beta-lanthanum scandium borate [R32]; PET-MAD corrected by r2SCAN, by classical dynamics at 300 K; linear thermal expansion at 300 K in dynamics under a potential corrected by DFT: 5.7 10⁻⁶/K
beryllium vanadium oxide BeV2O6 [I-42d], temperature: 800; PET-MAD corrected by r2SCAN, by classical dynamics at 300 K; linear thermal expansion at 300 K in dynamics under a potential corrected by DFT: -11.4 10⁻⁶/K
LaYSi2O7 [C2], temperature: 1200; PET-MAD corrected by r2SCAN, by classical dynamics at 300 K; linear thermal expansion at 300 K in dynamics under a potential corrected by DFT: 4.3 10⁻⁶/K
thallium protactinium tungsten oxide TlPaWO6 [Ima2], temperature: 1200; PET-MAD corrected by r2SCAN, by classical dynamics at 300 K; linear thermal expansion at 300 K in dynamics under a potential corrected by DFT: -0.5 10⁻⁶/K
SrBeSiO4 [P63], temperature: 1200; PET-MAD corrected by r2SCAN, by classical dynamics at 300 K; linear thermal expansion at 300 K in dynamics under a potential corrected by DFT: 11.8 10⁻⁶/K
tantalum oxide phosphate [P4/n], temperature: 1200; PET-MAD corrected by r2SCAN, by classical dynamics at 300 K; linear thermal expansion at 300 K in dynamics under a potential corrected by DFT: 2.3 10⁻⁶/K
SmVO4 [I41/amd], temperature: 1200; PET-OMat corrected by r2SCAN, by classical dynamics at 300 K; linear thermal expansion at 300 K in dynamics under a potential corrected by DFT: 5.1 10⁻⁶/K
behierite (tantalum orthoborate), temperature: 1200; PET-MAD corrected by r2SCAN, by classical dynamics at 300 K; linear thermal expansion at 300 K in dynamics under a potential corrected by DFT: 5.6 10⁻⁶/K
samarium orthoarsenate [I41/amd], temperature: 1200; PET-OMat corrected by r2SCAN, by classical dynamics at 300 K; linear thermal expansion at 300 K in dynamics under a potential corrected by DFT: 5.3 10⁻⁶/K
YBO3 [R-3c], temperature: 1200; PET-MAD corrected by r2SCAN, by classical dynamics at 300 K; linear thermal expansion at 300 K in dynamics under a potential corrected by DFT: 3.9 10⁻⁶/K
cobalt vanadium oxide CoVO4 [Cmcm], temperature: 1200; PET-MAD corrected by r2SCAN+U, by classical dynamics at 300 K; linear thermal expansion at 300 K in dynamics under a potential corrected by DFT: 6.8 10⁻⁶/K
tetragonal zircon BiVO4 [I41/amd], temperature: 1200; PET-MAD corrected by r2SCAN, by classical dynamics at 300 K; linear thermal expansion at 300 K in dynamics under a potential corrected by DFT: 9.8 10⁻⁶/K
barium niobium oxide Ba2Nb5O9 [P4/mmm], temperature: 1200; PET-MAD corrected by r2SCAN, by classical dynamics at 300 K; linear thermal expansion at 300 K in dynamics under a potential corrected by DFT: 8.9 10⁻⁶/K
terbium borate [R-3c], temperature: 1200; PET-OMat corrected by r2SCAN, by classical dynamics at 300 K; linear thermal expansion at 300 K in dynamics under a potential corrected by DFT: 10.6 10⁻⁶/K
KPaO3 [Pm-3m], temperature: 1200; PET-MAD corrected by r2SCAN, by classical dynamics at 300 K; linear thermal expansion at 300 K in dynamics under a potential corrected by DFT: 6.3 10⁻⁶/K